First-principles data

Formula, Symmetry, System, Theory, Remark, Result, measured
V2CS, P63/mmc, -, HSE12s, -, calculated bandgap 0.00 eV, -
La2VNiO6, R-3, -, DFT-PBEsol, not the ground state, formation energy from the elements -2.73 eV atom⁻¹, -
Sn2BO3Br, P321, -, vdW-DF3-opt2, -, mean atomic volume 19.4 Å^3/atom, -
copper(II) chloride, P21/c, -, MN15, -, calculated bandgap 3.60 eV, -
36H-SiC, P3m1, -1.5% biaxial strain in the (0001) plane, DFT-PBEsol, -, calculated Eg (direct) 2.818 eV, "unstrained SiC (cubic, F-43m): smallest direct gap 6.0 eV (300 K)"
Pd6CuAuIn2, P-1, under biaxial strain of +1.6% in the (001) plane, DFT-r2SCAN, -, mean atomic volume 16.0 Å^3/atom, -
TiRu5Al4, P4/mmm, -, DFT-PBEsol, -, density of electronic states g(E) within roughly 0.2 eV on either side of the Fermi level 0.758 states/eV per atom, -
Ti10Mn8FeNi, I4/mmm, -, MACE-MPA-0 (machine-learned potential), -, mean atomic volume 13.2 Å^3/atom, -
Ag2In2S3Te, C2, -, PET-OMat-S (machine-learned potential), -, mean atomic volume 27.4 Å^3/atom, -
NaBa2O6At, Fm-3m, uniaxially strained by -1.2% along [001], PET-MAD-S 1.6 (machine-learned potential), -, mean atomic volume 15.2 Å^3/atom, -
Ru2CuAl, P4/mmm, -, RPA@r²SCAN, -, formation energy from the elements -0.11 eV atom⁻¹, -
SrPd3Ge, Imma, -, PET-OMat-S (machine-learned potential), without LO-TO splitting, highest Γ-point phonon frequency 272 1/cm, -
GeSc2Te4, I-4, -, revTPSS, -, directionally averaged hole effective mass (harmonic mean) 0.688 m_e, -
FeCoIn, I4mm, -, MACE-MPA-0 (machine-learned potential), without LO-TO splitting, highest Γ-point phonon frequency 210 1/cm, -
Au3Mg4, I4/mmm, +2.4% biaxial strain in the (110) plane, DFT-HSE06, -, mean atomic volume 19.3 Å^3/atom, -
CuGaSTe, Cc, -, PET-MAD-S 1.6 (machine-learned potential), -, mean atomic volume 22.7 Å^3/atom, -
Ru2Ir3Ag3, Pmm2, -, HSE12, -, calculated bandgap 0.00 eV, -
Hf7TiC2N2, Pmm2, -, BEEF-vdW, -, density of electronic states g(E) within roughly 0.4 eV on either side of the Fermi level 0.510 states/eV per atom, -
In4Al3P4As3, R3m, 1.5 GPa, MACE-MPA-0 (machine-learned potential), -, mean atomic volume 24.6 Å^3/atom, -
PbSn4Se5, C2/m, under biaxial strain of -1.2% in the (001) plane, GAM, -, strain energy per atom 2.344 meV atom⁻¹; mean in-plane stress σ∥ (positive = tensile) -0.976 GPa, -
RbCuF6, R-3, lattice fixed to that of RbAuF6, r²SCAN+rVV10, doubtful, effective mass of electrons 5.25 m_e, -
BaMgYTaO6, F-43m, lattice fixed to that of BaMgLaTaO6, B1WC, -, calculated bandgap 4.36 eV, -
Mg5PdIn2, I4/mmm, under biaxial strain of -0.5% in the (001) plane, DFT-HSE06, -, calculated bandgap 0.00 eV, -
Ga4SiC4, P63mc, under biaxial strain of +1.5% in the (0001) plane, DFT-HSE06, -, calculated Eg (direct) 2.715 eV, -